α-cristobalite SiO2(101) with 4.9 single silanols per nm², band of the O-H stretch of weakly hydrogen-bonded OH bonded to Si (one mode per cell) at the reacting site before the step O-Ru(C5H5)* + H2O + H2O → O-Ru(OH)* + CpH + H2O (earlier: RuCp2 binds at O-H and loses Cp as CpH), 1.6 nm² cell
functional: DFT (PBEsol)
remark: not checked against measurements; rough, from few k-points
IR intensity per cell summed over both in-plane directions: 540 km/mol

otherwise chlorine-saturated 2×1 silicon (001) surface, band of the antisymmetric Si-Cl stretch of Cl bonded to Si (one mode per cell) at the reacting site after the step SiHCl3(g) → SiHCl2* + Cl* (at the two atoms of one dimer (bare Si and bare Si)), computational cell 2.4 nm² in area
functional: r²SCAN+rVV10
remark: not checked against measurements; the product may have lower forms
IR intensity per cell from the dynamic dipole normal to the surface: 0.0 km/mol